First-principles data

[PBEsol on HSE06 geometries] monoclinic hafnia, pair made of Hf-site Ti and Hf-site Lu, charge 0, spin 1/2, about C1 symmetry, nucleus: O with 1 Ti at 1.82 Å, 1 Hf at 2.19 Å and 1 Lu at 2.24 Å, 2.58 Å from the atom with the most spin: Fermi contact hyperfine coupling a_iso of ¹⁷O = -8.28 MHz, anisotropic ¹⁷O hyperfine coupling constant b (A∥ = a + 2b) = -17.0 MHz, spin-up minus spin-down electron count in the atom's Voronoi cell = 0.111 electrons
[r²SCAN on HSE06 geometries] argutite (germania), pair made of O-site N and O-site F, charge +1, spin 1/2, about C2v symmetry, nucleus: O with 3 Ge at 1.88 to 1.92 Å, 2.7 Å from the atom with the most spin, mean of 4 alike (remark: in a test radical the isotropic part was over 25% off the all-electron value): Fermi contact hyperfine coupling a_iso of ¹⁷O = -1.71 MHz, anisotropic ¹⁷O hyperfine coupling constant b (A∥ = a + 2b) = -2.84 MHz
[DD-PBE0 on HSE06 geometries] α-quartz silicon dioxide, pair made of Si-site Sn and O-site S, charge +3, spin 1/2, about C1 symmetry, nucleus: O with 2 Si at 1.59 to 1.63 Å, 3.91 Å from the atom with the most spin: Fermi contact hyperfine coupling a_iso of ¹⁷O = -1.60 MHz, anisotropic ¹⁷O hyperfine coupling constant b (A∥ = a + 2b) = -0.68 MHz, CQ(¹⁷O) = -5.55 MHz, spin-up minus spin-down electron count in the atom's Voronoi cell = 0.003 electrons
[PBEsol on HSE06 geometries] hexagonal lanthana [P-3m1], pair made of a H interstitial and La-site Sr, charge -1, spin 1/2, about Cs symmetry, nucleus: O with 3 La at 2.32 to 2.34 Å, 1 H at 2.47 Å and 1 Sr at 2.58 Å, 2.47 Å from the atom with the most spin (remark: this charge is never the stable one): Fermi contact hyperfine coupling a_iso of ¹⁷O = -8.08 MHz, anisotropic ¹⁷O hyperfine coupling constant b (A∥ = a + 2b) = -10.8 MHz, CQ(¹⁷O) = -0.81 MHz, spin-up minus spin-down electron count in the atom's Voronoi cell = 0.066 electrons